Simulation summary

HISS run on As vacancy with 2 H atoms added near the interface between Al2O3 and cation-terminated In0.5Ga0.5As(001), depth 2.0 Å in In0.5Ga0.5As from interface 1, upper cation-terminated In0.5Ga0.5As(001)/Al2O3 interface (remark: one site in one model; includes a wider rearrangement of the stack; the same calculation in HSE06 missed its lab check) finished: transition level above valence band of In0.5Ga0.5As (+1/-1) = 0.81 eV